DFT results

optB88-vdW//rev-vdW-DF2 predicts that the surface reaction cyclo[C(CH2CH3)CH2CH2CHCHCH](ads) → cyclo[C(CH2CH3)CH2CHCHCHCH](ads) + H(ads) on Ru(0001) (remark: not checked against measurements) has a ΔE_rxn (species adsorbed separately) of -0.73 eV.

rev-vdW-DF2 gives MoO(OH)(ads) → MoO2(ads) + H(ads) on the Mo(110) surface (remark: this method puts whole depositions too far uphill) a ΔE_rxn (species adsorbed separately) of -0.96 eV.

optB88-vdW//r2SCAN+rVV10 predicts that the reaction RuO4 → RuO3* + O* at a full inhibitor layer of 1,2,4-triazole (bound by triazole → C2H2N3* + ½ H2; 5.6 per nm²), less one molecule per cell, on bare TiN(100) surface (cell footprint 1.78 nm²) (remark: not checked against measurements) has a ΔE, separated reactants → adsorbed products of -4.34 eV.

HSE06-D3(BJ)//r2SCAN+rVV10 gives the reaction O-H* + MoCl5 → O-MoCl4* + HCl at a full inhibitor layer of methanesulfonic acid (bound by MeSO3H + OH* → CH3SO3* + H2O; 3.6 per nm²) on amorphous Al2O3 with 7.2×10¹⁴ OH/cm² (cell footprint 1.11 nm²) (remark: not checked against measurements; a surface atom is drawn up, over an unknown barrier; one patch of a glass that a learned potential made; other bonds change too; the slab has a lower form) a ΔE, separated reactants → adsorbed products of -0.17 eV and a reaction energy from the separated reactants to the separated products of -0.83 eV.

r2SCAN+rVV10//rev-vdW-DF2 predicts that BH2OC(CF3)(CHC(CF3)(O))_ad → hfac_ad + BH2_ad at the iridium (111) surface (hfac: hexafluoroacetylacetonate) (remark: not checked against measurements; a bond is so stretched that an adsorbate may be little more than its pieces) has a ΔE_rxn (species adsorbed separately) of -0.06 eV.

optB88-vdW//rev-vdW-DF2 predicts that the reaction CHNH* → CNH* + H* on Al/Ir-terminated IrAl(110) (remark: not checked against measurements) has a ΔE_rxn (species adsorbed separately) of -0.20 eV.

rev-vdW-DF2//r2SCAN+rVV10 predicts that the reaction GeH3C4H9(g) → GeH2C4H9* + H* (dissociative adsorption) at two bonded surface atoms (bare Si and bare Si) on otherwise H-covered Si(110) (1.25 nm² cell) (remark: not checked against measurements; other bonds change too; the product isn't quite the equation's) has a reaction energy relative to the separated reactants of -1.21 eV.

r2SCAN+rVV10 gives the reaction Ru(acac)2(CO)2 → Ru(acac)2(CO)* + CO (Ru(acac)2(CO)2 = bis(acetylacetonato)dicarbonylruthenium) at a full inhibitor layer of (dimethylamino)trimethylsilane (bound by SiMe3(NMe2) + H* → SiC3H9* + C2H7N; 2.8 per nm²), less one molecule per cell, on amorphous SiO2 with 4.1×10¹⁴ OH/cm² (cell footprint 1.45 nm²) (remark: not checked against measurements; one patch of a glass that a learned potential made; the slab has a lower form) a ΔE, separated reactants → adsorbed products of 0.85 eV and a reaction energy from the separated reactants to the separated products of 1.02 eV.